Simulation summary

With r2SCAN+rVV10, we obtain for Rb2PdH3 in Immm a mass per unit volume of 4.20 g/cc, a formation energy ΔE_cp relative to the most competing phases of 44 meV atom⁻¹, a cohesive energy of 2.46 eV atom⁻¹ and a D(E_F) of 0.14 per eV per atom.
With r2SCAN, we obtain for the nickel zinc indium sulfide Ni3ZnInS2 in R-3m, No. 166 a r2SCAN resistivity of a square wire of width 8 nm at room temperature of 32.5 μΩ·cm.